With r2SCAN+rVV10, we obtain for a 4-atom Co cluster on α-cristobalite SiO2(101) with 2.4 OSiMe3 and 2.4 OH per nm² (unreacted with the surface) (remark: this method missed its lab check; may include a change of the surface itself; an atom lies within the surface; rests on an intact structure that is metastable against reacting with the surface; the flat form isn't level) a relative energy of the upright or heaped isomer with respect to the flat-lying isomer of -0.77 eV.
With r2SCAN+rVV10, we obtain for Sn_3 cluster on the clean GaAs(110) surface (unreacted with the surface) (remark: this method missed its lab check; the flat form isn't level) a relative energy of the upright or heaped isomer with respect to the flat-lying isomer of 0.95 eV.
Calculations on an adsorbed molybdenum cluster of 4 atoms on clean monoclinic WO3(001) (unreacted with the surface) with HSE06+D3(BJ)//r2SCAN+rVV10 (remark: the same calculation in r2SCAN+rVV10 missed its lab check; an atom lies within the surface; may include a change of the surface itself; the two forms lie at unlike depths, so it's no preference of shape) yield a relative energy of the upright or heaped isomer with respect to the flat-lying isomer of 0.23 eV.
Calculations on a 4-atom Zn cluster on bare tetragonal W2N(001), of the β-Mo2N type (unreacted with the surface) with r2SCAN+rVV10 (remark: this method missed its lab check; the program warned about an electronic state; the slab's magnetism may be an artefact; the surface is metastable, as it has a lower form) yield a relative energy of the upright or heaped isomer with respect to the flat-lying isomer of 1.77 eV.
Calculations on a 5-atom Pd cluster on Pt(111) (unreacted with the surface) with r2SCAN+rVV10 (remark: this method missed its lab check; the program warned about an electronic state) yield a relative energy of the upright or heaped isomer with respect to the flat-lying isomer of 0.92 eV.
With RPBE, we obtain for Sb_3 cluster on the clean ZrN(100) surface (unreacted with the surface) (remark: the same calculation in r2SCAN+rVV10 missed its lab check; the program warned about an electronic state) a relative energy of the upright or heaped isomer with respect to the flat-lying isomer of 1.06 eV.